Calculated properties

According to PBEsol, a 5-atom W cluster on Ti(0001) (lowest form found, unreacted with the surface) (remark: the same calculation in r2SCAN+rVV10 missed its lab check; includes a change of the slab's own moment; the program warned about an electronic state; the slab's magnetism may be an artefact) has an E$_{b}$ = [n E$_{adatom}$/slab − E$_{cluster}$/slab − (n − 1) E$_{slab}$]/n of 0.94 eV and an energy to remove one atom from the cluster as an isolated adatom of 1.11 eV.
At the harmonic transition-state theory on rev-vdW-DF2 level, the decomposition of surface-bound BH$_{2}$Cl to surface-bound BH$_{2}$ and chlorine adatom on Mo(111) (remark: this method missed its lab check on barriers) shows a log10 k$_{fwd}$ (s⁻¹) at 200 °C of 12.7, a log10 k$_{fwd}$ (s⁻¹) at 300 °C of 12.8, a log10 k$_{fwd}$ (s⁻¹) at 400 °C of 12.8, a common logarithm of the rate constant of the back reaction in s⁻¹ per site, at 300 °C and unit coverages of 2.2 and a log10 of the fraction of gas-phase collisions with the surface that lead to reaction at 300 °C of 0.0.
At the r2SCAN+rVV10 level, free-standing α-Ga$_{2}$O$_{3}$ in the corundum structure (R-3c, (11-20) slab, thickness = 6 cation layers) (indexed in a 5.0 × 5.0 × 13.4 Å basis, double-sided HF adsorption, 2 per side per 39 Å² cell) (remark: not checked against measurements) shows a cation interlayer distance d_1,2, counted from the surface and averaged over the two sides of the slab of 2.506 angstrom, a cation interlayer distance d_2,3, counted from the surface and averaged over the two sides of the slab of 2.492 angstrom and a cation interlayer distance d_3,4, counted from the surface and averaged over the two sides of the slab of 2.495 angstrom.
At the HSE06 (partly with r2SCAN force constants) + T-matrix and Boltzmann transport level, Si at the Al position in B3 AlSb (defect charge +1, concentration 1e20 cm⁻³, carrier-phonon scattering not included) (remark: the same calculation in r2SCAN missed its lab check on dopants that give free carriers; the defect's scattering is probably a little low) shows a κ$_{lat}$(200 K) of 75.4 W/m·K, a κ$_{lat}$(400 K) of 38.2 W/m·K and a κ$_{lat}$(600 K) of 24.4 W/m·K.
According to RPBE//r2SCAN+rVV10, the etch step F(g) → F (on its neighbour Si), with the surface's Si-Si parted (the first reaction of F• near the Ge-Si dimer bond of (*Ge)2(*SiF)GeF) on Si$_{0.5}$Ge$_{0.5}$(100)-(2×1) surface, each dimer atom capped by one F (1.22 nm^2 surface supercell) (remark: not checked against measurements; a structure isn't fully relaxed; its electronic state is in doubt; one random arrangement of the alloy) has an E(product) − E(separated reactants) of -3.48 eV.
According to r2SCAN-D4//ωB97X-D3(BJ), the gas-phase dissociative electron attachment e⁻ + SiMe2Et → SiMe2⁻ + C2H5 (remark: not checked against measurements) has a minimum energy thermochemically required for the reaction at 0 K of 1.93 eV.
At the r2SCAN level, an In atom (neighbours O at 2.09, 2.09, 2.14 and 2.30 Å; H at 1.84 Å; nearest metal Ga at 3.14 Å; 1.84 Å from the defect) at an O vacancy holding one H (charge -1; as H on metal; the missing O was bonded to 1 In, 2 Ga and 1 Zn; nearest metals Ga at 2.0 Å, Zn at 2.0 Å, Ga at 2.2 Å, In at 2.4 Å and Zn at 3.3 Å) in InGaZnO$_{4}$ with an amorphous structure (remark: not checked against measurements; a learned potential made the glass; it may ionize in a larger cell; metals trap two of the electrons, and in HSE06 such forms are almost never as stable as charge +1; without the cell's charged background, about 0.2 eV higher per unit of positive charge; with the core hole its sign may differ) shows an In 1s binding energy shift in the initial-state approximation, relative to the In mean in the pristine film of -0.18 eV and an initial-state In 1s core-level binding energy shift relative to the same atom in the defect-free structure of -0.19 eV.
According to B2GP-PLYP-D3(BJ)//ωB97X-D3(BJ), dissociative electron capture by gaseous CBr$_{3}$I to give CBr$_{3}$ + I⁻ (remark: not checked against measurements) has a minimum energy thermochemically required for the reaction at 0 K of -1.23 eV.